Relaxed structures from a DFT study of these cases, among others:
- the reaction HCl(g) → HCl(surface, split or whole) on α-quartz SiO2(10-10) with 7.6 vicinal silanols per nm², after adsorbing 0.8 HCl per nm²
- the removal of one surface atom as H2O(g) on α-quartz SiO2(10-10) with 7.6 vicinal silanols per nm², after adsorbing 0.8 HCl per nm²
- the reaction HCl(g) → HCl(surface, split or whole) on α-quartz SiO2(10-10) with 7.6 vicinal silanols per nm², after adsorbing 1.5 HCl per nm²
- the removal of one surface atom as H2O(g) on α-quartz SiO2(10-10) with 7.6 vicinal silanols per nm², after adsorbing 1.5 HCl per nm²
- the reaction HCl(g) → HCl(surface, split or whole) on α-quartz SiO2(10-10) with 7.6 vicinal silanols per nm², after adsorbing 3.1 HCl per nm²
- the removal of one surface atom as H2O(g) on α-quartz SiO2(10-10) with 7.6 vicinal silanols per nm², after adsorbing 3.1 HCl per nm²
- the reaction HCl(g) → HCl(surface, split or whole) on α-quartz SiO2(10-10) with 7.6 vicinal silanols per nm², after adsorbing 4.6 HCl per nm²
- the removal of one surface atom as H2O(g) on α-quartz SiO2(10-10) with 7.6 vicinal silanols per nm², after adsorbing 4.6 HCl per nm²

They can include metastable forms and reference structures, such as a clean host or a free molecule. Learned potentials proposed many of the starting structures, and made any amorphous part.

The surface at one coverage (ClH21O70Si30), relaxed in r2SCAN+rVV10 with the first 50 atoms held:
122
Lattice="11.1211 0 0 0.9374 11.7659 0 0 0 29" pbc="T T F"
O 2.27 1.44 2
O 9.13 3.794 2
O 4.869 6.147 2
O 11.729 8.5 2
O 7.468 10.853 2
H 9.507 0.821 2.15
H 1.326 1.627 2.058
H 5.245 3.174 2.15
H 8.186 3.98 2.058
H 0.985 5.527 2.15
H 3.925 6.333 2.058
H 7.845 7.88 2.15
H 10.785 8.686 2.058
H 3.584 10.234 2.15
H 6.524 11.04 2.058
O 10.154 1.363 2.607
O 5.893 3.716 2.607
O 1.633 6.069 2.607
O 8.493 8.422 2.607
O 4.232 10.776 2.607
Si 2.844 0.477 3.166
Si 9.704 2.83 3.166
Si 5.443 5.183 3.166
Si 1.182 7.536 3.166
Si 8.042 9.889 3.166
O 4.239 1.069 3.729
O 11.099 3.422 3.729
O 6.838 5.776 3.729
O 2.577 8.129 3.729
O 9.437 10.482 3.729
O 1.736 0.404 4.335
O 8.596 2.757 4.335
O 4.335 5.111 4.335
O 11.195 7.464 4.335
O 6.935 9.817 4.335
O 6.589 1.14 4.897
O 2.328 3.493 4.897
O 9.188 5.846 4.897
O 4.928 8.199 4.897
O 11.788 10.553 4.897
Si 5.005 1.33 5.123
Si 0.744 3.684 5.123
Si 7.604 6.037 5.123
Si 3.343 8.39 5.123
Si 10.203 10.743 5.123
Si 8.002 1.723 5.425
Si 3.741 4.076 5.425
Si 10.601 6.429 5.425
Si 6.34 8.782 5.425
Si 2.079 11.135 5.425
O 9.004 0.482 5.653
O 4.743 2.835 5.653
O 0.483 5.189 5.65
O 7.346 7.543 5.652
O 3.083 9.895 5.651
O 4.453 0.283 6.223
O 11.32 2.639 6.224
O 7.016 4.982 6.195
O 2.792 7.346 6.23
O 9.658 9.69 6.212
O 0.957 0.164 6.817
O 7.788 2.506 6.815
O 3.53 4.859 6.819
O 10.415 7.214 6.821
O 6.141 9.563 6.818
Si 0.608 1.629 7.41
Si 7.422 3.974 7.383
Si 3.222 6.333 7.411
Si 10.128 8.699 7.39
Si 5.808 11.032 7.403
O 8.733 4.572 8.111
O 4.567 6.896 8.113
O 11.487 9.274 8.062
O 7.139 11.594 8.133
O 1.913 2.203 8.182
O 10.451 1.497 8.388
O 6.165 3.838 8.385
O 4.557 10.903 8.415
O 1.993 6.219 8.456
O 8.924 8.624 8.453
O 11.116 4.606 9.226
O 6.949 7.055 9.226
O 4.255 2.328 9.442
O 2.646 9.346 9.421
O 9.484 11.699 9.396
Si 6.957 0.178 9.517
Si 9.545 4.887 9.463
Si 5.367 7.258 9.466
Si 1.062 9.618 9.481
Si 2.664 2.549 9.573
Si 1.407 5.292 9.646
Si 8.384 7.677 9.648
Si 9.999 0.609 9.665
Si 5.732 2.961 9.68
Si 4.104 10.011 9.692
O 6.757 1.733 9.876
O 9.396 6.44 9.869
O 5.141 8.792 9.9
O 11.985 11.166 9.867
O 2.43 4.095 9.979
O 9.02 3.93 10.68
O 4.875 6.265 10.657
O 11.541 8.664 10.65
O 7.341 10.99 10.722
O 2.128 1.566 10.762
H 0.862 7.088 10.887
H 10.626 8.812 10.939
H 2.869 0.008 11.045
O 10.145 1.494 11.008
H 1.195 1.612 11.025
H 9.72 2.377 11.008
O 5.934 3.854 11.008
H 8.091 3.99 10.959
H 5.527 4.749 10.991
O 1.245 6.182 10.996
O 8.44 8.519 11.025
H 8.012 9.4 11.028
O 4.252 10.902 11.03
H 6.411 11.064 10.994
H 4.431 6.625 11.451
H 2.277 6.494 12.212
Cl 3.159 6.952 13.104

The surface at one coverage (Cl2H22O70Si30), relaxed in r2SCAN+rVV10 with the first 50 atoms held:
124
Lattice="11.1211 0 0 0.9374 11.7659 0 0 0 29" pbc="T T F"
O 2.27 1.44 2
O 9.13 3.794 2
O 4.869 6.147 2
O 11.729 8.5 2
O 7.468 10.853 2
H 9.507 0.821 2.15
H 1.326 1.627 2.058
H 5.245 3.174 2.15
H 8.186 3.98 2.058
H 0.985 5.527 2.15
H 3.925 6.333 2.058
H 7.845 7.88 2.15
H 10.785 8.686 2.058
H 3.584 10.234 2.15
H 6.524 11.04 2.058
O 10.154 1.363 2.607
O 5.893 3.716 2.607
O 1.633 6.069 2.607
O 8.493 8.422 2.607
O 4.232 10.776 2.607
Si 2.844 0.477 3.166
Si 9.704 2.83 3.166
Si 5.443 5.183 3.166
Si 1.182 7.536 3.166
Si 8.042 9.889 3.166
O 4.239 1.069 3.729
O 11.099 3.422 3.729
O 6.838 5.776 3.729
O 2.577 8.129 3.729
O 9.437 10.482 3.729
O 1.736 0.404 4.335
O 8.596 2.757 4.335
O 4.335 5.111 4.335
O 11.195 7.464 4.335
O 6.935 9.817 4.335
O 6.589 1.14 4.897
O 2.328 3.493 4.897
O 9.188 5.846 4.897
O 4.928 8.199 4.897
O 11.788 10.553 4.897
Si 5.005 1.33 5.123
Si 0.744 3.684 5.123
Si 7.604 6.037 5.123
Si 3.343 8.39 5.123
Si 10.203 10.743 5.123
Si 8.002 1.723 5.425
Si 3.741 4.076 5.425
Si 10.601 6.429 5.425
Si 6.34 8.782 5.425
Si 2.079 11.135 5.425
O 9.007 0.483 5.651
O 4.745 2.835 5.652
O 0.484 5.189 5.652
O 7.342 7.541 5.656
O 3.083 9.896 5.652
O 4.436 0.281 6.216
O 11.318 2.634 6.221
O 7.058 4.982 6.214
O 2.799 7.342 6.224
O 9.625 9.689 6.199
O 0.944 0.155 6.821
O 7.813 2.503 6.822
O 3.562 4.867 6.819
O 10.402 7.217 6.815
O 6.12 9.563 6.819
Si 0.696 1.646 7.394
Si 7.552 3.995 7.388
Si 3.253 6.343 7.406
Si 10.072 8.693 7.384
Si 5.817 11.041 7.396
O 2.086 2.214 8.003
O 8.926 4.564 8.022
O 4.592 6.922 8.11
O 11.399 9.291 8.077
O 7.174 11.612 8.059
O 2.022 6.223 8.445
O 8.835 8.572 8.419
O 10.67 1.587 8.526
O 6.368 3.919 8.48
O 4.619 10.941 8.478
O 9.583 11.733 9.074
O 4.4 2.325 9.248
O 2.621 9.328 9.227
Si 7.079 0.177 9.388
Si 2.812 2.539 9.408
O 11.201 4.641 9.354
O 6.896 7.034 9.4
Si 9.602 4.862 9.468
Si 5.296 7.236 9.537
Si 1.039 9.575 9.475
Si 10.041 0.581 9.623
Si 5.839 2.936 9.644
Si 8.37 7.63 9.648
Si 4.039 9.977 9.644
Si 1.528 5.275 9.658
O 6.856 1.706 9.851
O 2.578 4.068 9.859
O 9.403 6.42 9.852
O 5.081 8.789 9.94
O 11.99 11.128 9.901
O 2.18 1.624 10.594
O 8.88 3.988 10.618
O 7.514 11.03 10.64
H 2.405 0.665 10.709
O 4.629 6.337 10.706
O 11.518 8.682 10.664
H 9.133 3.051 10.751
H 4.948 5.424 10.848
H 0.732 7.776 10.821
H 7.819 10.098 10.776
O 9.704 1.411 10.978
O 5.715 3.807 11.021
O 1.474 6.182 11.018
O 8.396 8.556 11.005
O 3.792 10.879 10.979
H 9.299 8.663 11.342
H 6.575 3.987 11.427
H 2.352 6.342 11.392
H 10.401 1.606 11.633
H 4.508 11.031 11.626
H 1.497 2.222 11.887
H 6.753 11.639 11.887
Cl 5.007 0.34 12.851
Cl 0.727 2.657 12.895

The surface at one coverage (Cl4H24O70Si30), relaxed in r2SCAN+rVV10 with the first 50 atoms held:
128
Lattice="11.1211 0 0 0.9374 11.7659 0 0 0 29" pbc="T T F"
O 2.27 1.44 2
O 9.13 3.794 2
O 4.869 6.147 2
O 11.729 8.5 2
O 7.468 10.853 2
H 9.507 0.821 2.15
H 1.326 1.627 2.058
H 5.245 3.174 2.15
H 8.186 3.98 2.058
H 0.985 5.527 2.15
H 3.925 6.333 2.058
H 7.845 7.88 2.15
H 10.785 8.686 2.058
H 3.584 10.234 2.15
H 6.524 11.04 2.058
O 10.154 1.363 2.607
O 5.893 3.716 2.607
O 1.633 6.069 2.607
O 8.493 8.422 2.607
O 4.232 10.776 2.607
Si 2.844 0.477 3.166
Si 9.704 2.83 3.166
Si 5.443 5.183 3.166
Si 1.182 7.536 3.166
Si 8.042 9.889 3.166
O 4.239 1.069 3.729
O 11.099 3.422 3.729
O 6.838 5.776 3.729
O 2.577 8.129 3.729
O 9.437 10.482 3.729
O 1.736 0.404 4.335
O 8.596 2.757 4.335
O 4.335 5.111 4.335
O 11.195 7.464 4.335
O 6.935 9.817 4.335
O 6.589 1.14 4.897
O 2.328 3.493 4.897
O 9.188 5.846 4.897
O 4.928 8.199 4.897
O 11.788 10.553 4.897
Si 5.005 1.33 5.123
Si 0.744 3.684 5.123
Si 7.604 6.037 5.123
Si 3.343 8.39 5.123
Si 10.203 10.743 5.123
Si 8.002 1.723 5.425
Si 3.741 4.076 5.425
Si 10.601 6.429 5.425
Si 6.34 8.782 5.425
Si 2.079 11.135 5.425
O 3.084 9.896 5.649
O 9.006 0.483 5.652
O 4.744 2.836 5.652
O 0.485 5.189 5.65
O 7.345 7.544 5.651
O 4.46 0.279 6.218
O 11.318 2.632 6.224
O 7.048 4.984 6.21
O 2.8 7.343 6.228
O 9.654 9.692 6.219
O 0.931 0.142 6.821
O 7.801 2.513 6.819
O 3.526 4.856 6.82
O 10.404 7.214 6.818
O 6.13 9.564 6.82
Si 0.688 1.634 7.391
Si 7.565 4.011 7.388
Si 3.278 6.345 7.4
Si 10.154 8.704 7.391
Si 5.903 11.061 7.389
O 2.094 2.167 7.983
O 8.952 4.58 7.981
O 4.665 6.874 8.034
O 11.547 9.261 7.993
O 7.302 11.598 7.991
O 10.678 1.558 8.538
O 6.411 3.962 8.519
O 2.107 6.278 8.514
O 9.012 8.642 8.526
O 4.752 11.023 8.522
O 4.469 2.262 9.084
O 7.043 6.981 9.114
O 2.798 9.33 9.092
O 11.275 4.587 9.168
O 9.639 11.67 9.162
Si 2.897 2.491 9.339
Si 7.123 0.15 9.383
Si 9.688 4.845 9.404
Si 5.472 7.207 9.391
Si 1.224 9.557 9.361
Si 10.112 0.524 9.649
Si 5.868 2.903 9.603
Si 1.572 5.215 9.607
Si 8.448 7.597 9.627
Si 4.202 9.957 9.598
O 6.909 1.695 9.809
O 2.638 4.02 9.792
O 9.505 6.402 9.835
O 5.248 8.756 9.805
O 0.978 11.079 9.85
O 2.345 1.595 10.589
O 9.05 3.966 10.584
O 11.807 8.621 10.581
O 7.434 11.052 10.609
H 9.26 3.025 10.716
O 4.913 6.354 10.656
H 7.632 10.099 10.739
H 2.661 0.681 10.788
H 5.178 5.424 10.825
H 1.015 7.708 10.752
O 9.835 1.336 11.026
O 5.649 3.755 10.975
O 1.45 6.088 10.981
O 8.141 8.429 10.992
O 4.016 10.821 10.969
H 10.555 1.578 11.626
H 8.843 8.601 11.646
H 1.693 2.368 11.755
H 5.562 3.225 11.78
H 1.28 5.606 11.799
H 3.913 10.31 11.785
H 5.787 0.211 11.873
H 4.172 7.292 11.891
H 11.099 9.217 11.863
Cl 0.951 3.051 12.661
Cl 5.22 1.01 12.763
Cl 3.582 8.094 12.763
Cl 10.336 9.664 12.872

The surface at one coverage (Cl6H26O70Si30), relaxed in r2SCAN+rVV10 with the first 50 atoms held:
132
Lattice="11.1211 0 0 0.9374 11.7659 0 0 0 29" pbc="T T F"
O 2.27 1.44 2
O 9.13 3.794 2
O 4.869 6.147 2
O 11.729 8.5 2
O 7.468 10.853 2
H 9.507 0.821 2.15
H 1.326 1.627 2.058
H 5.245 3.174 2.15
H 8.186 3.98 2.058
H 0.985 5.527 2.15
H 3.925 6.333 2.058
H 7.845 7.88 2.15
H 10.785 8.686 2.058
H 3.584 10.234 2.15
H 6.524 11.04 2.058
O 10.154 1.363 2.607
O 5.893 3.716 2.607
O 1.633 6.069 2.607
O 8.493 8.422 2.607
O 4.232 10.776 2.607
Si 2.844 0.477 3.166
Si 9.704 2.83 3.166
Si 5.443 5.183 3.166
Si 1.182 7.536 3.166
Si 8.042 9.889 3.166
O 4.239 1.069 3.729
O 11.099 3.422 3.729
O 6.838 5.776 3.729
O 2.577 8.129 3.729
O 9.437 10.482 3.729
O 1.736 0.404 4.335
O 8.596 2.757 4.335
O 4.335 5.111 4.335
O 11.195 7.464 4.335
O 6.935 9.817 4.335
O 6.589 1.14 4.897
O 2.328 3.493 4.897
O 9.188 5.846 4.897
O 4.928 8.199 4.897
O 11.788 10.553 4.897
Si 5.005 1.33 5.123
Si 0.744 3.684 5.123
Si 7.604 6.037 5.123
Si 3.343 8.39 5.123
Si 10.203 10.743 5.123
Si 8.002 1.723 5.425
Si 3.741 4.076 5.425
Si 10.601 6.429 5.425
Si 6.34 8.782 5.425
Si 2.079 11.135 5.425
O 9.006 0.483 5.651
O 4.746 2.836 5.651
O 0.485 5.19 5.652
O 7.344 7.543 5.652
O 3.083 9.895 5.652
O 4.457 0.281 6.218
O 11.315 2.633 6.218
O 7.066 4.988 6.225
O 2.795 7.339 6.223
O 9.656 9.694 6.221
O 0.937 0.153 6.819
O 7.796 2.506 6.82
O 3.53 4.85 6.82
O 10.383 7.209 6.819
O 6.129 9.565 6.819
Si 0.678 1.643 7.393
Si 7.548 3.996 7.4
Si 3.281 6.341 7.392
Si 10.137 8.7 7.395
Si 5.877 11.056 7.393
O 2.061 2.198 8.02
O 8.931 4.527 8.042
O 4.678 6.878 8
O 11.528 9.229 8.019
O 7.258 11.595 8.03
O 10.63 1.578 8.503
O 6.369 3.942 8.503
O 2.134 6.264 8.524
O 8.971 8.652 8.511
O 4.696 11.001 8.494
O 7.037 6.946 9.129
O 2.768 9.293 9.138
O 9.62 11.66 9.143
O 4.425 2.254 9.151
O 11.291 4.632 9.165
Si 7.109 0.154 9.402
Si 2.848 2.488 9.398
Si 9.714 4.864 9.415
Si 5.463 7.203 9.369
Si 1.192 9.549 9.393
Si 10.096 0.531 9.609
Si 5.837 2.902 9.615
Si 1.587 5.24 9.649
Si 8.435 7.605 9.615
Si 4.179 9.94 9.592
O 6.895 1.705 9.811
O 9.496 6.413 9.824
O 5.25 8.754 9.777
O 0.97 11.097 9.808
O 2.611 4.015 9.874
O 2.282 1.547 10.601
O 4.869 6.359 10.626
O 11.741 8.686 10.643
O 9.14 4.007 10.669
O 7.462 11.07 10.654
H 2.628 0.633 10.757
H 9.414 3.079 10.836
H 5.168 5.441 10.822
H 0.909 7.767 10.83
H 7.755 10.152 10.843
O 9.934 1.417 10.966
O 5.675 3.804 10.96
O 1.399 6.093 11.024
O 8.249 8.483 10.974
O 4.025 10.811 10.96
H 9.903 0.928 11.8
H 5.45 3.345 11.782
H 1.947 5.851 11.788
H 8.136 7.975 11.791
H 3.957 10.313 11.787
H 5.733 0.249 11.893
H 8.358 4.953 11.917
H 4.352 7.332 11.899
H 11.015 9.622 11.907
H 1.612 1.926 11.961
Cl 5.124 1.056 12.743
Cl 7.764 5.762 12.773
Cl 3.876 8.153 12.831
Cl 10.471 10.435 12.793
Cl 1.097 2.171 13.185
H 2.497 3.698 13.348
Cl 3.324 4.722 13.324

The surface at one coverage (Cl8H28O70Si30), relaxed in r2SCAN+rVV10 with the first 50 atoms held:
136
Lattice="11.1211 0 0 0.9374 11.7659 0 0 0 29" pbc="T T F"
O 2.27 1.44 2
O 9.13 3.794 2
O 4.869 6.147 2
O 11.729 8.5 2
O 7.468 10.853 2
H 9.507 0.821 2.15
H 1.326 1.627 2.058
H 5.245 3.174 2.15
H 8.186 3.98 2.058
H 0.985 5.527 2.15
H 3.925 6.333 2.058
H 7.845 7.88 2.15
H 10.785 8.686 2.058
H 3.584 10.234 2.15
H 6.524 11.04 2.058
O 10.154 1.363 2.607
O 5.893 3.716 2.607
O 1.633 6.069 2.607
O 8.493 8.422 2.607
O 4.232 10.776 2.607
Si 2.844 0.477 3.166
Si 9.704 2.83 3.166
Si 5.443 5.183 3.166
Si 1.182 7.536 3.166
Si 8.042 9.889 3.166
O 4.239 1.069 3.729
O 11.099 3.422 3.729
O 6.838 5.776 3.729
O 2.577 8.129 3.729
O 9.437 10.482 3.729
O 1.736 0.404 4.335
O 8.596 2.757 4.335
O 4.335 5.111 4.335
O 11.195 7.464 4.335
O 6.935 9.817 4.335
O 6.589 1.14 4.897
O 2.328 3.493 4.897
O 9.188 5.846 4.897
O 4.928 8.199 4.897
O 11.788 10.553 4.897
Si 5.005 1.33 5.123
Si 0.744 3.684 5.123
Si 7.604 6.037 5.123
Si 3.343 8.39 5.123
Si 10.203 10.743 5.123
Si 8.002 1.723 5.425
Si 3.741 4.076 5.425
Si 10.601 6.429 5.425
Si 6.34 8.782 5.425
Si 2.079 11.135 5.425
O 9.01 0.486 5.649
O 3.08 9.894 5.649
O 4.747 2.837 5.652
O 0.482 5.19 5.652
O 7.345 7.542 5.653
O 4.433 0.274 6.201
O 0.211 2.632 6.223
O 7.04 4.986 6.211
O 2.825 7.338 6.232
O 9.657 9.697 6.231
O 0.949 0.153 6.821
O 7.757 2.49 6.817
O 3.55 4.858 6.823
O 10.382 7.212 6.821
O 6.147 9.571 6.818
Si 0.707 1.644 7.396
Si 7.496 3.978 7.375
Si 3.348 6.356 7.399
Si 10.157 8.708 7.405
Si 5.893 11.07 7.381
O 7.28 11.678 7.941
O 2.089 2.19 8.035
O 8.915 4.475 7.972
O 4.753 6.884 8.002
O 11.561 9.246 7.991
O 10.641 1.584 8.492
O 6.341 3.951 8.498
O 4.756 11.001 8.521
O 2.224 6.315 8.553
O 9.046 8.653 8.58
O 11.358 4.624 8.924
O 2.771 9.385 9.109
Si 9.803 4.848 9.24
O 7.074 7.034 9.187
O 9.592 11.684 9.183
O 4.412 2.296 9.251
Si 7.063 0.177 9.365
Si 2.824 2.51 9.44
Si 5.485 7.229 9.402
Si 1.197 9.589 9.374
Si 10.076 0.554 9.6
Si 1.584 5.261 9.591
Si 4.183 9.981 9.636
Si 5.847 2.922 9.652
O 9.541 6.345 9.736
Si 8.51 7.59 9.67
O 6.925 1.741 9.804
O 0.932 11.118 9.836
O 2.593 4.047 9.896
O 5.173 8.733 9.873
O 7.261 10.974 10.412
O 9.357 3.885 10.531
O 11.752 8.597 10.543
O 2.203 1.518 10.574
H 9.612 2.865 10.648
O 4.988 6.201 10.573
H 0.903 6.954 10.842
O 9.927 1.508 10.926
H 5.506 4.682 10.977
O 1.228 6.028 10.973
H 3.726 11.674 11.033
O 5.814 3.743 11.062
O 4 10.732 11.06
H 4.516 6.589 11.339
H 7.547 11.025 11.337
H 1.873 1.941 11.388
H 11.608 9.019 11.416
H 9.39 4.337 11.546
Cl 8.434 8.344 11.534
H 9.352 1.142 11.665
H 2.332 6.461 12.222
H 6.547 3.339 12.394
H 4.881 10.192 12.367
Cl 8.047 0.341 12.883
Cl 3.228 7.115 12.938
Cl 4.364 1.502 13.13
Cl 9.434 4.843 13.124
H 7.359 2.135 13.183
O 7.077 3.109 13.231
Cl 1.308 3.172 13.208
H 11.272 3.803 13.158
H 10.568 10.826 13.221
H 7.907 3.693 13.269
Cl 11.635 10.049 13.316
H 4.63 0.261 13.437
Cl 5.645 9.86 13.4
